## CuF(H2O)5²⁺ (aq), triplet state, octahedral geometry
B3LYP-D4/C-PCM with no outer waters results
interatomic distance between bonded copper and fluorine atoms: 1.867 angstrom
distance from Cu to the nearest coordinated water oxygen: 2.002 angstrom
longest Cu–O(aqua) distance: 2.024 angstrom